Computed values

Task: estimate the harmonic transition-state theory on RPBE//rev-vdW-DF2 result for Ir(acac)(CO)₂(a) → Ir(CO)₂(a) + acac(a) on Al-covered Ir(111), 11.2 Al per nm² (1.61 nm² cell, acac: acetylacetonate) (remark: the surface itself rearranges; a bond is so stretched that an adsorbate may be little more than its pieces; the layer rearranges into a higher form than its reference, and a lower one may exist; it may split as it lands; the search may have missed a lower arrangement of the layer; no saddle was found on the path; may be too fast, as any rise to the separated fragments isn't counted).
Answer: 200 °C forward rate constant, log10(k/s⁻¹) 11.6, 300 °C forward rate constant, log10(k/s⁻¹) 12.0 and 400 °C forward rate constant, log10(k/s⁻¹) 12.2

Q: What does harmonic transition-state theory on optB88-vdW//rev-vdW-DF2 give for the reaction Ru(EtCp)(dmpd)* → Ru(EtCp)* + dmpd* on Ru(0001) precovered with 7.5 CO per nm² (1.59 nm² cell, dmpd: 2,4-dimethylpentadienyl) (remark: the same calculation in rev-vdW-DF2 missed its lab check on clean surfaces' barriers; the barrier may be too high, as the path starts above the reactants' lowest state; DFT didn't follow the whole path; may be too fast, as any rise to the separated fragments isn't counted)?
A: The 200 °C forward rate constant, log10(k/s⁻¹) is -6.3, the 300 °C forward rate constant, log10(k/s⁻¹) is -3.1 and the 400 °C forward rate constant, log10(k/s⁻¹) is -0.8.

Q: What does harmonic transition-state theory on rev-vdW-DF2 give for the ALD surface step RhH(CO)₄* + O* → RhH(CO)₃* + CO₂* on Rh(111) with 10.2 nm⁻² of preadsorbed O (supercell area of 1.57 nm²) (remark: this method missed its lab check on clean surfaces' barriers; it may split as it lands; the barrier may be too high, as the path starts above the reactants' lowest state; may be too fast, as any rise to the separated fragments isn't counted)?
A: The log10 of the forward reaction rate per site in s⁻¹ at unit coverages and 200 °C is -4.4, the log10 of the forward reaction rate per site in s⁻¹ at unit coverages and 300 °C is -1.4 and the log10 of the forward reaction rate per site in s⁻¹ at unit coverages and 400 °C is 0.8.